[r²SCAN with HSE06 band edges] NaY(PO4)F [C2/m], Na vacancy (remark: further charges may be stable): emission width at 300 K (electron capture at charge 0) = 0.83 eV
[r²SCAN] (100)-oriented FeScC2 surface [P4/nmm], top layer FeScC2, then FeScC2: moment within spheres of topmost atoms (Fe) = 2.78 μB